Computed values

HSE run on In on P's site near the interface of pseudomorphic In0.5Ga0.5As on InP(001), 5.2 Å into the InP from interface 1, at a site bonded to 4 In (remark: one site in one model; one charge is only metastable; not converged with the cell's size; this method missed its lab check) finished: vertical charge transition level above the In0.5Ga0.5As VBM (charge +2 → +1) = 0.08 eV, relaxation energy after the vertical transition from charge +2 to +1 = 0.29 eV, mass-weighted displacement ΔQ between charge states +2 and +1 = 5.8 amu^½ Å